Calculated properties

a mean-field microkinetic model on RPBE//rev-vdW-DF2 (worse than guessing on published processes) predicts that thermal ALD of RhAl on Al/Rh-terminated RhAl(110) from Rh(C2H4)2Cp, then AlCl3, then H2 (doses: 10 Pa for 2 s then 100 Pa for 10 s then 100 Pa for 10 s, with 5 s purges) (remark: this model missed its lab check; the model has no sink for the precursor's carbon, so any that stays limits growth; no growth of RhAl; that may be false, as this functional puts deposition too far uphill) has a net areal density of Al atoms added per cycle at 100 °C of 0.00 atoms/nm², a net areal density of Rh atoms added per cycle at 100 °C of 0.00 atoms/nm², a net areal density of Al atoms added per cycle at 200 °C of 0.00 atoms/nm², a net areal density of Rh atoms added per cycle at 200 °C of 0.00 atoms/nm², a net areal density of Al atoms added per cycle at 300 °C of 0.00 atoms/nm² and a net areal density of Rh atoms added per cycle at 300 °C of 0.00 atoms/nm².
HSE06 gives tetragonal (P42/nmc) Hf0.5Zr0.5O2 with Ga on 12.5% of the cation sites and Ta on 12.5% of the cation sites (stress-free, one quasi-random Hf12Zr12Ga4Ta4O64 cell) (remark: not checked against measurements; the tetragonal cell is distorted, and is tetragonal only on average) a pseudocubic lattice parameter, shortest axis of 5.024 Å, a length of the middle pseudocubic axis of 5.032 Å and a max(a_pc, b_pc, c_pc) of 5.307 Å.
r2SCAN gives Mo [Im-3m] (in compression along [111], other stresses relaxed) (remark: past the first instability in r2SCAN) a transverse strain ε_[1-10] under an applied compressive strain of 24% of 10.6 %, a transverse strain ε_[1-10] under an applied compressive strain of 26% of 12.0 %, a transverse strain ε_[1-10] under an applied compressive strain of 28% of 14.0 % and a transverse strain ε_[1-10] under an applied compressive strain of 30% of 16.0 %.
ωB97M-V//ωB97X-D3(BJ) predicts that the formation of MoOF3 and CH3F from MoOF4 and CH3 via gas-phase abstraction (remark: this method missed its lab check on activation energies) has a H(TS) − H(separated reactants) at 298 K on the doublet (S = 1/2) surface of 41.3 kJ/mol.